Simulation summary

formula; space group; system; functional; result
In3GaSe4; Cm; -; HSE06+D3(BJ); "calculated max. energy gap near EF 1.268 eV; calculated E_LUMO − E_HOMO 1.268 eV"
Li2CaPbCl6; R3; neutral lead on the lithium site (site 2 of 2), 30-atom host supercell; HSE06; "calculated max. energy gap near EF 2.565 eV; calculated E_LUMO − E_HOMO 1.391 eV; net spin magnetization integrated over the cell 1 μB; maximum spin magnetic moment on a single atom 0.262 μB"
InGa5P4As2; C222; -; r2SCAN+D3(BJ); "calculated max. energy gap near EF 1.511 eV; calculated E_LUMO − E_HOMO 1.511 eV"
BiTeO3I; P21/c; neutral O vacancy (site 1 of 3), 24-atom cell; GW (G₀W₀@r2SCAN); "calculated max. energy gap near EF 2.907 eV; calculated E_LUMO − E_HOMO 2.907 eV"